Computed values

Calculations on the reaction Si2H6(g) + H* → Si2H5* + H2(g) (exchange with a surface group; the molecule's Si atom gives one of its own H atoms to the leaving group, and takes the surface's) at a surface Si atom on H-terminated Si(110) (surface supercell of 1.25 nm²) with r2SCAN+rVV10 (remark: not checked against measurements) yield an adsorption energy before reaction (negative if bound) of -0.21 eV, a net reaction energy including product desorption, from separated reactants to separated products of -0.23 eV, an E_rxn with the gaseous product still adsorbed, relative to the separated reactants of -0.27 eV and an energy cost of desorbing the gaseous product from the surface of 0.04 eV.

Calculations on the reaction O-H* + SiMe3(NEt2) → O-SiMe2(NEt2)* + CH4 (first ligand exchange) on a-SiO2 with 4.1 OH/nm² (surface supercell of 1.45 nm²) with ωB97M-V//r2SCAN+rVV10 with a CCSD(T) cluster correction (remark: not checked against measurements; one patch of a glass that a learned potential made) yield an adsorption energy before reaction (negative if bound) of -1.06 eV, a net reaction energy including product desorption, from separated reactants to separated products of -1.83 eV, an E_rxn with the gaseous product still adsorbed, relative to the separated reactants of -2.03 eV and an energy cost of desorbing the gaseous product from the surface of 0.20 eV.